Formula; Symmetry; System; Theory; Remark; Result
SrPdF4; I4/mcm; (100) surface, ending in 2 F over SrPd, from the bulk band edges; r2SCAN; -; conduction band minimum below the vacuum level 4.86 eV
Ti4YN6; Cmcm; (130) face, terminated by half a layer of YN, with N beneath; r2SCAN; -; isotropic part of the surface stress tensor (positive for tension) 2.9 N/m
AlY3O6; R-3; (11-20) face, terminated by half a layer of O, with O and 2 Y beneath, from the bulk band edges; r2SCAN; -; conduction band minimum below the vacuum level 0.27 eV
Al2LaGe2; P-3m1; neutral germanium vacancy defect, Ge-rich growth conditions; r2SCAN; ends as Al on Ge's site beside a vacancy of Al; ΔE_f 1.71 eV
Nb4FeS8; P63/mmc; -; r2SCAN; -; heat of formation -1.21 eV atom⁻¹
alpha-gallium nitride; -; cobalt substitutional on gallium, Δμ at the growth limit of lowest defect ΔH_f; r2SCAN with HSE06 band edges; -; formation energy (E_F = E_g/2) 2.51 eV
SnHfO4; Cmmm; (110) face, O-terminated, with Sn beneath, from the bulk band edges; r2SCAN; -; conduction band minimum below the vacuum level 5.36 eV
Zn6La2Ge3; P-62m; (10-10) face, Ge-terminated, with La beneath; r2SCAN; -; isotropic part of the surface stress tensor (positive for tension) 0.2 N/m